First-principles data

| Crystal | Space group | Functional | Bulk modulus B [GPa] |
|---|---|---|---|
| TaW₂S₅Se | Cm | rVV10 | 56 |
| Ag-Al compound Ag₄Al₃ | R3 | DFT-r2SCAN | 103 |
| Fr2NaTlCl6 | Fm-3m | PET-MAD-S 1.6 (machine-learned potential) | 27 |
| Ga₂Al₂B₂As₅P | C2 | PET-OMAD-S (machine-learned potential) | 85 |
| SnCoGe | F-43m | MACE-MPA-0 (machine-learned potential) | 97 |
| CoPt4Zn | P4/mmm | PET-OMat-S (machine-learned potential) | 201 |
| Ni-Cu-Al compound Ni₆Cu₅Al | Immm | DFT-PBEsol | 196 |
| titanite-type CaAlSiO₄F | - | DFT-HSE06 | 137 |